First-principles data

| compound | case | theory | remark | mean N–Si bond distance between adsorbate and surface [angstrom] | mean net Bader charge of the largest adsorbed fragment per molecule [e] | change in the cell's dipole moment from the uninhibited surface (positive if its positive end points outward) [e Å] |
|---|---|---|---|---|---|---|
| a-Si3N4 slab terminated by NH2 (4.3 nm⁻²) and NH (4.3 nm⁻²) | inhibitor layer of benzotriazole (bound by benzotriazole + NH2* → C6H4N3* + NH3), 1.16 nm² periodic slab, molecular surface concentration 0.9 nm⁻² | r2SCAN+rVV10 | one patch of a glass that a learned potential made; the slab has a lower form | 1.83 | -0.87 | -0.07 |
| chlorine-functionalized SiO2(101) in the α-cristobalite phase with 4.9 Cl per nm² | full inhibitor layer of aniline (bound by aniline + Cl* → C6H6N* + HCl), 1.63 nm² periodic slab, molecular surface concentration 4.9 nm⁻² | r2SCAN+rVV10 | this layer may not form | 1.71 | -0.80 | 0.87 |